Simulation summary

With r2SCAN+rVV10 with HSE06 band edges, we obtain for Hg on Mg's site in MgHgSn2As4 (space group I-4) (in the growth that favours it most) an E_f(q = 0, E_F = E_VBM) of 0.10 eV.
With r2SCAN+rVV10 with HSE06 band edges, we obtain for a Sc dopant on a Mg site in Mg2Al2S5 (space group P-3m1, trigonal) (Δμ at the growth limit of lowest defect ΔH_f) an E_f(q = +1, E_F = E_VBM) of -2.19 eV.
With r2SCAN with HSE06 band edges, we obtain for a missing Si atom in MgSiP2 (magnesium silicon phosphide) (space group Pna21, orthorhombic) (Δμ at the growth limit of lowest defect ΔH_f) (remark: further charges may be stable) an E_f(q = -2, E_F = E_VBM) of 6.73 eV, an E_f(q = -3, E_F = E_VBM) of 8.82 eV and an E_f(q = -4, E_F = E_VBM) of 11.09 eV.
Calculations on Li vacancy in LiBeP (space group P4/nmm) (in the growth that favours it most) with r2SCAN with HSE06 band edges yield an E_f(q = 0, E_F = E_VBM) of 0.90 eV and an E_f(q = -1, E_F = E_VBM) of 0.93 eV.
Calculations on an Al dopant on a Ge site in GeSiS4 (space group I-4, tetragonal) (Δμ at the growth limit of lowest defect ΔH_f) with r2SCAN with HSE06 band edges (remark: further charges may be stable) yield an E_f(q = +3, E_F = E_VBM) of 0.92 eV, an E_f(q = +2, E_F = E_VBM) of 1.08 eV, an E_f(q = +1, E_F = E_VBM) of 1.22 eV, an E_f(q = 0, E_F = E_VBM) of 1.17 eV and an E_f(q = -1, E_F = E_VBM) of 2.02 eV.
With r2SCAN+rVV10 with HSE06 band edges, we obtain for a missing N atom in Ba3Sr3Sb2N2 (space group P63/mmc, hexagonal) (Δμ at the growth limit of lowest defect ΔH_f) (remark: further charges may be stable) an E_f(q = +3, E_F = E_VBM) of -1.50 eV, an E_f(q = +2, E_F = E_VBM) of -1.46 eV and an E_f(q = +1, E_F = E_VBM) of -0.38 eV.
With r2SCAN with HSE06 band edges, we obtain for In on Cd's site in HgCdO2 (space group R-3m) (in equilibrium with the phases into which the crystal would decompose) an E_f(q = +1, E_F = E_VBM) of -1.50 eV and an E_f(q = 0, E_F = E_VBM) of 0.36 eV.
Calculations on a native O interstitial in Ba3Hf2O7 (space group I4/mmm, tetragonal) (Δμ at the growth limit of lowest defect ΔH_f) with r2SCAN with HSE06 band edges yield an E_f(q = +2, E_F = E_VBM) of 2.56 eV, an E_f(q = +1, E_F = E_VBM) of 1.62 eV, an E_f(q = 0, E_F = E_VBM) of 1.61 eV, an E_f(q = -1, E_F = E_VBM) of 4.51 eV and an E_f(q = -2, E_F = E_VBM) of 6.61 eV.